G₀W₀@r2SCAN gives SrCa3La2Sb2O12 (P1) a calculated E<sub>g</sub>^G₀W₀ of 6.66 eV. G₀W₀@r2SCAN predicts that Ge<sub>3</sub>SeS<sub>2</sub> (P3m1) has a calculated E<sub>g</sub>^G₀W₀ of 0.73 eV.